Rb2TiClBr5 (space group I4mm) was studied in GGA-PBEsol, where its min. optical phonon freq. at Γ (imag. as negative) equals 12.77 1/cm, its relative permittivity εr (electronic contribution, averaged over directions) equals 4.202, its optical absorption threshold at 10 per micron equals 1.814 eV, its 589 nm reflectivity equals 26.30 %, its refractive index at 589 nm equals 2.372 and its 589 nm extinction coefficient equals 1.226.
orthorhombic Pt3Ti2 (space group Cmcm, orthorhombic) was studied in PET-OMat-S (machine-learned potential) (remark: without LO-TO splitting), where its top zone-centre optical mode equals 284 1/cm.
Ga3Al3N4P2 (space group P3m1) (-4.5% uniaxial strain along [11-20]) was studied in GGA-PBEsol, where its volume per atom equals 13 Å3/atom.
3R-CCl2Lu2 (under 2 GPa pressure) was studied in r2SCAN+D3(BJ) (remark: doubtful), where its CBM effective mass equals 0.49 m_e.
monoclinic Se4Te3 (space group C2/m, monoclinic) (under 4.5 GPa pressure) was studied in r2SCAN+D3(BJ), where its lattice parameter along the a axis equals 12.00 Å, its b lattice parameter equals 3.837 Å, its unit-cell parameter c equals 8.476 Å, its ρ equals 6.310 g cm⁻³, its average nearest-neighbor distance equals 2.692 Å and its min. Se–1NN distance equals 2.558 Å.
rhombohedral H12O9TeZn (space group R3, rhombohedral) was studied in MACE-MPA-0 (machine-learned potential) (remark: without LO-TO splitting), where its top zone-centre optical mode equals 3240 1/cm.
rhombohedral HgMg4S5 (space group R-3m, rhombohedral) was studied in r²SCAN, where its median optical transition energy E_med equals 6.465 eV.
Within r²SCAN, monoclinic Cu2O10P2U (space group C2/m, monoclinic) (+1% (010) biaxial strain) is found to have a net magnetic moment μ of 0.0 μB per atom.